formula	symmetry	method	net spin moment [μB/atom]
MnCr3(PO4)6	P1	r²SCAN+U	0.21
La<sub>4</sub>CAs	C2/c, no. 15	r2SCAN meta-GGA	0.13